compound	case	method	remark	transition-state Al–N bond length for the bond being broken [Å]	imaginary frequency of the transition state (magnitude, rigid slab) [1/cm]	Q$_{ads}$^TS (Bader, net) [e]	zero-point energy contribution to the forward activation barrier [eV]
the reaction Al(N(CH3)2)2Cl* → Al(N(CH3)2)Cl* + N(CH3)2* on Al/Cu-terminated η2-CuAl(001) (axes b < c < a)	-	rev-vdW-DF2	the barrier may be too low, as DFT didn't follow the whole path	2.73	66	-0.68	-0.07
reaction Al(N(CH3)2)2(iPr-amd)* → Al(N(CH3)2)(iPr-amd)* + N(CH3)2* on Al/Cu-terminated θ-CuAl2(101)	iPr-amd: N,N'-diisopropylacetamidinate	rev-vdW-DF2	-	2.68	70	-0.48	-0.03